At the DFT-HSE06 level, a C vacancy next to vanadium on the Si site in 4H-SiC (4H polytype, charge +1, spin 1, on the hexagonal site of C and the hexagonal site of Si, about C3v symmetry) shows a net unpaired spin on all carbon atoms combined of 0.04 electrons, a net unpaired spin on all silicon atoms combined of 0.20 electrons and a net unpaired spin on all vanadium atoms combined of 1.76 electrons.